Q: What does r2SCAN+rVV10 give for GaGeF₇ (No. 74)?
A: The enthalpy of formation is -2.74 eV atom⁻¹.